Simulation summary

At the optB88-vdW//rev-vdW-DF2 level, the reaction MoH2Cp2* → MoH2(cyclo[CCHCHCHCH])(Cp)* + H* on Mo(110) precovered with 6.8 O per nm² (A = 1.75 nm²) (remark: the same calculation in rev-vdW-DF2 missed its lab check on clean surfaces' barriers; an adsorbate's ring lies on the surface, and has nearly left its metal) shows an Ea from the adsorbed reactant of 1.34 eV.
At the harmonic transition-state theory on optB88-vdW//rev-vdW-DF2 level, the elementary step CH3CHC* + * → CH2CHC* + H* on Ir(100) (remark: the same calculation in rev-vdW-DF2 missed its lab check on barriers) shows a log10(k1/s⁻¹), forward step, T = 200 °C of 6.1, a log10(k1/s⁻¹), forward step, T = 300 °C of 7.2, a log10(k1/s⁻¹), forward step, T = 400 °C of 8.0 and a base-10 logarithm of the per-site reverse rate constant in s⁻¹ at 300 °C and unit coverages of 5.1.
At the rev-vdW-DF2 level, an ordered monolayer of the silanetriol C4H12O3Si (O-H* + R-Si(OH)3 → O-Si(OH)2R* + H2O, R = butyl) on hydroxylated rutile SnO2(110), with 4.7 terminal OH and 4.7 bridging OH per nm² (grafting density 4.66 molecules/nm², 2 per simulation cell) (remark: this kind of calculation missed its lab check; sensitive to the slab's thickness; such changes were mostly too negative; the silanes aren't cross-linked; includes a rearrangement of the surface) shows a ΔΦ (vacuum level shift, no band bending) of 0.09 eV.
According to PBEsol on HSE06 geometries, the Si_C-O_i associate in 4H-silicon carbide (space group No. 186) (4H polytype, charge -1, spin 1/2, on the hexagonal site of C, about Cs symmetry, nucleus: Si with 3 C at 1.86 to 1.89 Å and 1 Si at 2.22 Å, 2.22 Å from the atom with the most spin) (remark: this charge is never the stable one; the isotropic part lacks core polarization) has an isotropic hyperfine interaction with the ²⁹Si nucleus of -156 MHz and an anisotropic ²⁹Si hyperfine constant b (A∥ = a + 2b) of -26.7 MHz.
At the TASK on r2SCAN+rVV10 geometries level, an orthorhombic (Pca2_1) Hf0.5Zr0.5O2(111) ferroelectric capacitor with Ru(0001) electrodes at zero bias (6 cation planes thick, ordered alloy, hcp Ru strained to fit the film, abrupt single-domain model, polarization counted from cubic fluorite, with Mo in place of all the outermost cations and 1 O added for each outermost cation at its top interface, polarized toward the top interface) (remark: not checked against measurements; rough, as the potential in the film isn't linear; the film became distorted at an interface) shows a change in the top electron barrier on going from the stoichiometric to the off-stoichiometric interface of 0.41 eV.
According to HSE06 on r2SCAN geometries, an In atom (with a share of the trapped electrons; neighbours O at 2.13, 2.19, 2.21 and 2.24 Å; nearest metal In at 2.87 Å; 4.19 Å from the defect) at interstitial H (charge -1; as a hydroxyl; nearest metals In at 2.5 Å, In at 2.5 Å, Zn at 2.5 Å, In at 2.8 Å and In at 3.0 Å) in a-In–Ga–Zn–O with cation ratio In:Ga:Zn = 4:1:1 (remark: such values missed their lab check, which had only other elements; a learned potential made the glass; metals trap two of the electrons, and in HSE06 such forms are almost never as stable as charge +1; includes a lasting rearrangement of the glass; the sign means little, as η is near 1) has a ¹¹⁵In quadrupolar coupling constant C_Q of -136 MHz and a quadrupolar asymmetry parameter ηQ of 0.89.
At the HSE06 level, Mg on C's site next to S on C's site in C (space group Fd-3m) (charge -1, spin 1/2, about Cs symmetry, nucleus: Mg with 9 C at 1.80 to 2.34 Å and 1 S at 2.12 Å, part of the defect, 2.12 Å from the atom with the most spin) (remark: this charge is never the stable one; probably depends on the cell's size; the isotropic part lacks core polarization) shows an isotropic part of the ²⁵Mg hyperfine tensor of 0.36 MHz and a b(²⁵Mg) = (A∥ − a)/2 of -0.11 MHz.
According to HSE06+D3(BJ), a V_O defect in the vicinity of the interface between a-Al2O3 and the (001) surface of SnO (3.8 Å deep in the a-Al2O3 layer measured from interface 2, bonded to 3 Al) (remark: one site in one model; one charge is only metastable; this method missed its lab check) has a defect transition level (+1/0) above EV of SnO of -0.33 eV, a CTL (+1/0) depth below the SnO CBM of 0.57 eV, a (+1/0) charge transition level above the a-Al2O3 VBM of 3.04 eV and an energy from the +1/0 transition level up to the amorphous Al2O3 CBM of 2.40 eV.
At the one-shot HSE06 on r2SCAN+rVV10 orbitals and geometries level, a free-standing (111) film of 6 cation layers cut from polar orthorhombic (Pca21) Hf0.5Zr0.5O2 (polar axis c, Hf and Zr in alternate planes, with 1 × (OH⁻ added on the positive face and H⁺ added on the negative face), doped with 2 Gd for Hf and 1 O vacancy per 45 Å² cell, dopants in the middle layers) (remark: not checked against measurements; the doped film is only metastable) shows a dopant solution energy (bixbyite Gd2O3 consumed, monoclinic HfO2 formed) of 0.207 eV per Gd.
According to LAK ΔSCF on r2SCAN geometries, an O atom (of a hydroxyl; neighbours Ga at 2.00 Å (which has 5 O), In at 2.14 Å (6 O); H at 1.022 Å; 1.02 Å from the defect) at interstitial H (charge -1; as a hydroxyl; nearest metals In at 2.3 Å, Ga at 2.5 Å, Ga at 2.6 Å, Ga at 2.7 Å and Zn at 3.0 Å) in a-In–Ga–Zn–O with cation ratio In:Ga:Zn = 2:3:1 (remark: a learned potential made the glass; metals trap two of the electrons, and in HSE06 such forms are almost never as stable as charge +1; includes a lasting rearrangement of the glass; without the cell's charged background, about 0.2 eV higher per unit of positive charge) has an O 1s BE shift vs. mean O BE of the defect-free film of 0.03 eV.
According to rev-vdW-DF2//r2SCAN+rVV10, the ligand transfer F* + AlH(CH3)2 → H* + AlF(CH3)2, which hands H to a top Hf atom (originally bonded to 6 F) on HfF4(100) slab (cell area 1.52 nm²) (remark: not checked against measurements) has an E_ads before reaction (negative = bound) of -1.57 eV, a net reaction energy including product desorption, relative to the separated reactants of 0.47 eV, a ΔE from separated reactants to adsorbed products, prior to desorption of -1.28 eV and a desorption energy of the product molecule of 1.74 eV.
According to HISS, V_Ge near the GeO2/Ge(001) interface (on the Ge side, 3.5 Å from interface 1, site with 4 Ge nearest neighbors, Fermi level at the Ge valence band maximum, Ge reservoir) (remark: one site in one model; a nearby site is lower; a lower state of another sort isn't counted; not converged with the cell's size; not checked against measurements) has a ΔHf (q = 0) of 3.96 eV and a ΔHf (q = -1) of 3.94 eV.